{"compound": "pristine Rh(111)", "system": "reacted AlHMe2 (split into C2H6Al (on Rh) and H (on Rh)), adsorption density 1.01 nm⁻²", "method": "r2SCAN on r2SCAN+rVV10 geometries", "remark": "other products may be lower", "work function after adsorption [eV]": 4.71}
{"compound": "BaTiO₃ with the perovskite structure", "system": "(110) film at +2% biaxial strain, space group Cm, pseudocubic axes a ≤ b, single domain at 0 K and fixed strain", "method": "LDA", "remark": "the same calculation in r2SCAN+rVV10 missed its lab check; the cell is polar, so this may be a frozen ferroelectric's response; r2SCAN+rVV10 missed a lab check of how strain shifts anatase's soft mode", "P_ind normal to the film (E = 1 MV/cm, softer sense) [μC/cm2]": 5.99, "volumetric energy storage density (ESD) at 1 MV/cm across the film thickness in the softer bias polarity [J/cm³]": 3.10}
{"compound": "bare Ru(0001) surface", "system": "reaction Ru(chd)(CO)3 → Ru(chd)(CO)2* + CO* (Ru(chd)(CO)3 = tricarbonyl(1,3-cyclohexadiene)ruthenium) at a full inhibitor layer of butanethiol (bound by BuSH → C4H9S* + ½ H2; 5.7 per nm²), less one molecule per cell,, in-plane cell area 1.57 nm²", "method": "r2SCAN+rVV10", "remark": "not checked against measurements; other bonds change too; the inhibitors move aside, over an unknown barrier; the top may be a constrained point on the way into the layer", "apparent activation energy relative to the separated reactants [eV]": 0.85, "ETS(inhibited) − ETS(uninhibited), each at its best site [eV]": 4.91}
{"compound": "cubic TiN (titanium nitride)", "space_group": "Fm3̄m", "system": "iron diffusion by exchange with a vacancy, substituting for Ti, as a complex with a vacant Ti site", "method": "optB86b-vdW on r2SCAN geometries", "remark": "the same calculation in r2SCAN missed its lab check", "Ea for diffusion at constant cv [eV]": 3.04}
{"compound": "EtSH adsorbed on bare Si(100), with buckled dimers (p(2×2))", "system": "coverage 0.85 per nm², intact", "method": "HSE06-D3//r2SCAN+rVV10", "remark": "the same calculation in r2SCAN+rVV10 missed its lab check; at best metastable, as a reacted form is lower in r2SCAN+rVV10", "Ead (negative values indicate attraction to the surface) [eV]": -1.53}
{"compound": "tetragonal LaPd₂Al₂", "space_group": "P4/nmm", "system": "cell and coordinates from the r²SCAN meta-GGA", "method": "r2SCAN + spin-orbit coupling + Boltzmann transport with a constant mean free path", "remark": "the same calculation in r2SCAN missed its lab check; the mean Hall coefficient's sign depends on the scattering that is assumed; so anisotropic that a polycrystal's value can lie far from the mean", "ordinary Hall effect (OHE) coefficient in a weak a-axis magnetic field at 295 K (negative for electrons) [×10⁻¹⁰ m³/C]": -1.09, "ordinary weak-field Hall coefficient at 295 K with the field along the c axis (negative for electron-like carriers) [×10⁻¹⁰ m³/C]": 0.816, "295 K ordinary Hall coeff. (low field, avg. over directions, − for electrons, + for holes) [×10⁻¹⁰ m³/C]": -0.458}
{"compound": "otherwise H-covered Ge(110)", "system": "reaction SiH2I2(g) → SiH2I* + I* (dissociative adsorption) at two bonded surface atoms (bare Ge and bare Ge), 1.36 nm² cell", "method": "HSE06-D3(BJ)//r2SCAN+rVV10 with a ωB97M-V cluster correction", "remark": "r2SCAN+rVV10 missed its lab check on barriers", "activation barrier relative to the adsorbed state [eV]": 0.24, "TS energy vs. separated reactants [eV]": -0.48, "reverse barrier [eV]": 1.88, "overall energy barrier (largest rise from any state to a later one) [eV]": 0.24}
{"compound": "krypton–gold neutral-atom pair in isolation", "system": "lowest-energy state found, classical scattering from the repulsive branch, as a function of c.m. collision energy", "method": "scalar-relativistic Hartree-Fock", "remark": "not checked against measurements", "cross section for momentum transfer at an energy of 100 eV [Å²]": 5.15, "cross section for momentum transfer at an energy of 300 eV [Å²]": 3.34, "cross section for momentum transfer at an energy of 1000 eV [Å²]": 1.92, "cross section for momentum transfer at an energy of 3000 eV [Å²]": 1.05}